Q: What does hybrid DFT (HSE06) give for ScNbC2 (P63/mmc)?
A: The calculated band gap is 0.00 eV.

Task: estimate the DFT (r2SCAN) result for SnGaRh$_{2}$ (P4/mmm).
Answer: calculated band gap 0.00 eV